Simulation summary

With r²SCAN+D3(BJ), we obtain for ZrSi3S8 (space group P-3m1) (remark: doubtful: the cell and its end members may not have kept one structure) an energy of mixing from SiS2 and ZrS2 in the P-3m1 structure of 125.3 meV/atom.